Simulation summary

MgCu4Te2Se3 in P1 was studied in PET-OMat-S (machine-learned potential), where its mean atomic volume equals 24 Å^3/atom.
FeIr3 in P4/mmm (ε_biax = +1.5% in the (001) plane) was studied in BEEF-vdW, where its mean atomic volume equals 14 Å^3/atom.
Within DFT (LDA), Mg2Pt4Ag2B in I4/mmm is found to have a mean atomic volume of 15 Å^3/atom.
TaIrPtAl in R3m was studied in N12 (remark: doubtful: it relaxed to a cell whose proportions differ from the given one's by over 8%), where its mean atomic volume equals 16 Å^3/atom.
MgZr3 in Pmm2 was studied in DFT (r2SCAN), where its mean atomic volume equals 23 Å^3/atom.
In2Al3N5 in R-3m (+2% uniaxial strain along [11-20]) was studied in PET-OMAD-S (machine-learned potential), where its mean atomic volume equals 10 Å^3/atom.
SnB2O3Cl2 in P31m was studied in rVV10, where its mean atomic volume equals 13 Å^3/atom.
ordered Ta0.5Nb0.5As0.25P0.75 in Cm was studied in DFT-PBEsol, where its mean atomic volume equals 16 Å^3/atom.
Within PET-MAD-S 1.6 (machine-learned potential), V3Cu4 in P6/mmm is found to have a mean atomic volume of 13 Å^3/atom.
Within r²SCAN0, Sc5YO9 in P31m is found to have a mean atomic volume of 11 Å^3/atom.
Within MACE-MPA-0 (machine-learned potential), LaPdGeO in P4/nmm (remark: doubtful: it relaxed to a cell whose proportions differ from the given one's by over 8%) is found to have a mean atomic volume of 18 Å^3/atom.
Within DFT (LDA), CaCo2Si2 in I4/mmm (ε_biax = +1.2% in the (001) plane) is found to have a mean atomic volume of 14 Å^3/atom.